Simulation summary

| crystal | system | functional | remark | log10 of the reactive sticking probability at 300 °C, assuming no blocking by the layer |
|---|---|---|---|---|
| the reaction SiH3Cl* → SiH3* + Cl* on Si-terminated TaSi2(10-12) precovered with 7.9 CH3 per nm² | 1.53 nm² cell | harmonic transition-state theory on RPBE//rev-vdW-DF2 | the layer has a lower arrangement that the search missed; the barrier may be far too high, as the path may not begin at the reactant's lowest pose; the saddle has no imaginary mode on a rigid slab; the surface itself rearranges; further bonds break past the saddle | -21.7 |
| reaction AlH3(N(CH3)3)* → AlH2(N(CH3)3)* + H* on Al-terminated Al3Ti(110) precovered with 10.0 Cl per nm² | A = 1.4 nm² | harmonic transition-state theory on optB88-vdW//rev-vdW-DF2 | the same calculation in rev-vdW-DF2 missed its lab check on clean surfaces' barriers; the layer has a lower arrangement that the search missed; the surface itself rearranges; the layer rearranges into a higher form than its reference, and a lower one may exist; may include a further rebuilding of the surface; any barrier to entering the layer is left out; no saddle, and the path may rise further; may be too fast, as any rise to the separated fragments isn't counted | -0.1 |